Computed values

Within r²SCAN, an O atom (bonded to 1 Ga and 3 Zn; 4.00 Å from the defect) at interstitial H (charge -1; as H on metal; nearest metals Ga at 1.6 Å, Ga at 1.8 Å, Ga at 2.6 Å, Zn at 2.7 Å and Zn at 3.4 Å) in InGaZnO4 (amorphous, low density, 5.24 g/cm³) (remark: such values missed their lab check; a learned potential made the glass; usually not the lowest form at this charge) is found to have a quadrupole coupling C_Q of ¹⁷O of 2.42 MHz and a field-gradient asymmetry η of 0.45.